Simulation summary

With DFT (r2SCAN), we obtain for CaRhSn (space group Pnma) a principal component of the electric field gradient at the tin site of 8.84 ×10²¹ V/m² and a η of the EFG at Sn of 0.79. Calculations on K₂S₆TeY₂ (space group C2/m) with hybrid DFT (HSE06) yield a calculated bandgap of 3.06 eV.